Q: What does harmonic transition-state theory on RPBE//rev-vdW-DF2 give for the surface reaction HCOOH(ads) → HCO(ads) + OH(ads) on CO-covered Ru(0001) (5.9 CO per nm²) (A = 1.02 nm²) (remark: any barrier to entering the layer is left out)?
A: The log10 of the reactive sticking coefficient at 300 °C, neglecting site blocking by the layer is -12.1.

Task: estimate the harmonic transition-state theory on RPBE//rev-vdW-DF2 result for the reaction Ir(acac)(CO)2* → Ir(acac)(CO)* + CO* on Ir(211) precovered with 7.7 NH per nm² (1.82 nm² cell, acac: acetylacetonate) (remark: the barrier may be far too high, as the path may not begin at the reactant's lowest pose; the surface itself rearranges; the layer rearranges into a higher form than its reference, and a lower one may exist; may be too fast, as any rise to the separated fragments isn't counted).
Answer: log10 of the reactive sticking coefficient at 300 °C, neglecting site blocking by the layer -20.6